Simulation summary

crystal, case, functional, remark, ⁷⁵As isotropic hfcc [MHz], ⁷⁵As anisotropic hyperfine constant b (A∥ = a + 2b) [MHz]
GaAs, "substitutional tin impurity at the gallium site next to an arsenic-on-gallium antisite, charge 0, spin 1/2, about Cs symmetry, nucleus: As with 4 Ga at 2.44 to 2.45 Å, 5.57 Å from the atom with the most spin, mean of 2 alike", PBEsol on HSE06 geometries, the isotropic part lacks core polarization; in a test radical the isotropic part was over 25% off the all-electron value, 42.3, 3.82
GaN, "substitutional lithium impurity at the gallium site next to a substitutional arsenic impurity at the nitrogen site, charge +1, spin 1/2, about C1 symmetry, nucleus: As with 1 N at 2.01 Å, 1 Li at 2.32 Å and 2 Ga at 2.41 to 2.46 Å, part of the defect and with the most spin", PBEsol on HSE06 geometries, "a lower, rearranged state exists; the isotropic part lacks core polarization; in a test radical the isotropic part was over 25% off the all-electron value", 194, 135